Simulation summary

At the r2SCAN level, RbEuF₃ (R3̄c) shows a μ_Eu of 6.72 μ_B.
According to r2SCAN, Cs₂RbF₃ (I4/mmm) has an electron effective mass m_n* (density of states) of 0.45 m₀, a conduction-band effective DOS at room temperature of 7.5e+18 per cm³, an E_CB2 − E_CB1 of 0.47 eV, a hole mass of 2.2 m₀, a hole density-of-states effective mass of 7.2 m₀ and a VB effective density of states at room temperature of 4.9e+20 per cm³.
At the r2SCAN+rVV10 level, C14H12O2Se (C2/c) shows a ratio of bulk modulus to shear modulus of 2.78, a longitudinal acoustic velocity of 3.45 km s⁻¹, a shear wave velocity of 1.70 km s⁻¹, an average sound velocity of 1.91 km s⁻¹, a Θ_D of 267 K and a κ_min of 0.84 W/mK.
At the r2SCAN level, BaCuS2 (P4/nmm) (remark: metallic, and in good metals electrons carry most of the heat) shows a ratio of bulk modulus to shear modulus of 2.56, a longitudinal acoustic velocity of 4.31 km s⁻¹, a shear wave velocity of 2.19 km s⁻¹, an average sound velocity of 2.45 km s⁻¹, a Θ_D of 258 K and a κ_min of 0.60 W/mK.